thermal-mode ALD Ru on Ru(0001) (precursor: RuH$_{2}$(PF$_{3}$)$_{4}$, co-reactant: CH$_{3}$CH$_{2}$OH), doses: 10 Pa for 2 s then 100 Pa for 10 s, with 5 s purges by a mean-field microkinetic model on r2SCAN+rVV10//rev-vdW-DF2 (worse than guessing on published processes) (remark: this model missed its lab check; no growth of Ru, with solid C favoured; that may be false, as this functional puts deposition too far uphill) => net number of Ru atoms deposited per unit area per cycle at 100 °C 0.14 atoms/nm², net number of Ru atoms deposited per unit area per cycle at 200 °C 0.15 atoms/nm²
thermal ALD of RuSi on Ru/Si-terminated CsCl-type RuSi(110) from Ru(EtCp)2, then SiH4, doses: 10 Pa for 2 s then 100 Pa for 10 s, with 5 s purges by a mean-field microkinetic model on optB88-vdW//rev-vdW-DF2 (worse than guessing on published processes) (remark: this model missed its lab check; growth from the precursor alone may be false; the model has no sink for the precursor's carbon, so any that stays limits growth; no growth of RuSi, with solid SiC favoured; that may be false, as this functional puts deposition too far uphill) => net number of Ru atoms deposited per unit area per cycle at 100 °C 0.00 atoms/nm², net number of Si atoms deposited per unit area per cycle at 100 °C 0.00 atoms/nm², net number of Ru atoms deposited per unit area per cycle at 200 °C 0.00 atoms/nm², net number of Si atoms deposited per unit area per cycle at 200 °C 0.00 atoms/nm²